{"formula": "Cs6HF5", "sg": "C2/m", "xc": "r2SCAN+rVV10", "enthalpy of formation [eV per atom]": -2.48}
{"formula": "Ru2Y3Si4", "sg": "C2/m", "xc": "r²SCAN", "principal EFG component V_zz at the Ru site [×10²¹ V/m²]": 4.83, "quadrupole asymmetry parameter for ruthenium": 0.49, "abs(C_Q) for Ru [MHz]": 53.7, "highest nuclear quadrupole resonance frequency of ruthenium [MHz]": 15.4}